DFT results

Cl on O's site in amorphous In-Ga-Zn oxide (In:Ga:Zn = 1:4:1), at an O site originally bonded to Zn at 1.96 Å, Zn at 1.98 Å, Ga at 2.02 Å, In at 2.17 Å | DD-PBE0 (remark: a learned potential made the glass; not checked against measurements; one site in one model) | (+/-) level's depth below the conduction band minimum -0.10 eV
bixbyite In2O3, F_O–Si_In center, in its lowest form at each charge | r2SCAN (remark: not checked against measurements) | trace of the relaxation volume tensor for q = +2, EF at the VBM -6.4 Å³ | defect relaxation volume in charge state +2 at EF = E_CBM 4.4 Å³ | lowest (most negative or least positive) strain derivative of the formation energy among defect orientations, (001) biaxial tension, charge state +2, Fermi level at the valence band maximum 28 meV/% | maximum dE_f/dε over defect orientations for biaxial tensile strain in the (001) plane, q = +2, EF at the VBM 90 meV/% | dE_f/dε for uniaxial stress ∥ [110] (ε > 0 in tension, q = +2, EF = E_VBM, min. over orientations) -7 meV/% | maximum strain derivative of the defect formation energy over orientations, uniaxial tension along [110], charge state +2, Fermi level at the VBM 61 meV/%
amorphous 2:1:3 indium-gallium-zinc oxide, In atom (neighbours O at 2.09, 2.10, 2.12, 2.19, 2.30 and 2.30 Å; nearest metal Zn at 3.03 Å; 2.33 Å from the defect) at interstitial H (charge +1; as a hydroxyl; nearest metals In at 2.3 Å, Zn at 2.5 Å, In at 2.6 Å, Zn at 3.0 Å and In at 3.1 Å) | LAK on r²SCAN geometries (remark: such values missed their lab check, which had only other elements; a learned potential made the glass) | indium-115 quadrupolar coupling C_Q -171 MHz | electric field gradient asymmetry parameter 0.59
wurtzite ZnO alloyed with Mg at 16.7% of the cation sites, (0001) film at +3% biaxial strain, one quasi-random Zn40Mg8O48 cell | r2SCAN (remark: not checked against measurements) | ε11^S (static, ⊥ c) 8.59 | clamped static relative permittivity along the c axis 9.95
electron-induced dipolar dissociation of gaseous RuF3(OH) into F⁻ and RuF2(OH)⁺ | CCSD(T)//ωB97X-D3(BJ) (remark: not checked against measurements; a ground state's spin is unsure) | thermochemical onset at 0 K 9.91 eV
a-SiO2 surface, F surface density 4.1 nm⁻², ligand transfer F* + Al(CH3)3 → CH3* + AlF(CH3)2, which hands CH3 to a top Si atom (originally bonded to 3 O and 1 F), 1.45 nm² cell | HSE06-D3(BJ)//r²SCAN+rVV10 (remark: not checked against measurements; one patch of a glass that a learned potential made) | adsorption energy of the reactant in the initial state, negative when bound -0.67 eV | reaction energy ΔE = E(separated products) − E(separated reactants) -0.72 eV | energy of the adsorbed product state with respect to the separated reactants -1.41 eV | energy to desorb the gaseous product 0.69 eV
freestanding (001)-oriented film of θ-phase Al2O3 (C2/m, 6 cation layers thick), indexed on a 11.8 × 2.9 × 5.6 Å cell, in-plane lattice relaxed, with areas as cut, bare | PBEsol on r²SCAN+rVV10 geometries (remark: not checked against measurements) | energy of the crystal that it was cut from relative to the bulk α (corundum, R-3c) phase 94.7 meV per cation
the gas-phase ion-pair formation e⁻ + OsOCl4 → OsOCl3⁺ + Cl⁻ + e⁻ | r²SCAN-D4//ωB97X-D3(BJ) (remark: not checked against measurements) | thermochemical onset at 0 K 7.80 eV
amorphous TiO2 with 4.1 OH/nm², reaction O-H* + Ru(EtCp)2 → O-Ru(EtCp)* + EtCpH (Ru(EtCp)2 = bis(ethylcyclopentadienyl)ruthenium) at a full inhibitor layer of butanethiol (bound by BuSH + OH* → C4H9S* + H2O; 2.7 per nm²), 1.46 nm² cell, gas at 10 Pa | transition-state theory on r²SCAN+rVV10 (remark: not checked against measurements; an unconfirmed saddle; one patch of a glass that a learned potential made; with estimated vibrations) | log₁₀ of the Arrhenius prefactor for the surface reaction starting from the adsorbed state, in s⁻¹, at 250 °C 12.7 | common logarithm of the forward reaction rate coefficient (per second, from the adsorbed state) at 250 °C -10.3
layered hexagonal (held flat) Zn0.67Mg0.33O with Ga on 12.5% of the cation sites and compensating vacancies on 6.25% of the cation sites, stress-free, one quasi-random Zn23Mg16Ga6O48 cell | HSE06 on r²SCAN+rVV10 geometries (remark: this method missed its lab check) | computed E_gap (counting any defect levels) 2.96 eV
Sb substituting for Mo in free-standing monolayer 2H-MoSe2 | HSE06 (remark: such sites, shapes and spins missed their lab check) | dNN(Sb–Se), q = -1 2.64 Å | net Bader charge of Sb in the -1 charge state 1.29 e | overall spin moment when the charge is -2 1 Bohr magnetons | dNN(Sb–Se), q = -2 2.69 Å | net Bader charge of Sb in the -2 charge state 1.20 e
monoclinic HfO2, Li_Hf | HSE06 | minimum Li–O interatomic distance in charge state +1 1.90 Å | Li off-site displacement, q = +1 0.80 Å | minimum Li–O interatomic distance in charge state 0 1.90 Å | Li off-site displacement, q = 0 0.55 Å | minimum Li–O interatomic distance in charge state -1 1.92 Å | Li off-site displacement, q = -1 0.35 Å
PH3 adsorbate on a clean NiSi(010) substrate, space group Pnma (No. 62, standard setting), b shortest, coverage 0.89 per nm², intact | r²SCAN+rVV10 (remark: the thin slab distorts; the surface is metastable, as it has a lower form; at best metastable, as a reacted form is lower in r2SCAN+rVV10) | q_ads (Bader, net) 0.11 e | work function change upon adsorption -0.55 eV
Ruddlesden-Popper Sr2HfO4, (001) film at +2% biaxial strain, space group P42/ncm, the ideal Ruddlesden-Popper cell's axes a ≤ b, single domain at 0 K and fixed strain | LDA (remark: not checked against measurements) | mean zero-frequency dielectric permittivity ε(0) 20.8 | static k value in the film thickness direction 12.9 | static dielectric constant along a 24.8 | static permittivity in the b direction 24.8 | static dielectric tensor component εcc 12.9
bare Ru(0001) surface versus a methylated amorphous SiO2 surface used to model SiOCH, with 2.8 Si-CH3 and 1.4 OH per nm², initial uptake of (2,4-dimethylpentadienyl)(ethylcyclopentadienyl)ruthenium after the inhibitor butanal (100 Pa; a full layer wherever it stays), precursor at 10 Pa | transition-state theory on optB88-vdW//r²SCAN+rVV10 (no better than guessing on published processes) (remark: r2SCAN+rVV10 missed its lab check on sticking probabilities; first steps on ideal surfaces, not a film's selectivity; one patch of a glass that a learned potential made; the limits are for a further step that takes 1 s or no time; the slab may have a lower form; this approach missed its lab check on selectivity; uptake on Ru(0001) may be too high; uptake on SiOCH may be too low) | minimum log10 ratio of the uptake rate on Ru(0001) to that on SiOCH at 150 °C -2.7 | upper bound for the uptake rate on Ru(0001) relative to that on SiOCH, as log10, at 150 °C -1.2
reaction Ru(EtCp)2* + H* → Ru(EtCp)* + EtCpH* on Ru/Si-terminated CsCl-type RuSi(110), EtCpH: 1-ethylcyclopentadiene | harmonic transition-state theory on RPBE//rev-vdW-DF2 (remark: the path may rise further; only an estimate, as no saddle converged) | log10 of the forward rate constant in s⁻¹ at 200 °C, per site at unit coverages 8.4 | log10 of the forward rate constant in s⁻¹ at 300 °C, per site at unit coverages 9.1 | log10 of the forward rate constant in s⁻¹ at 400 °C, per site at unit coverages 9.6 | log10 of the site-normalized backward rate constant in s⁻¹ at unit coverages, 300 °C 9.1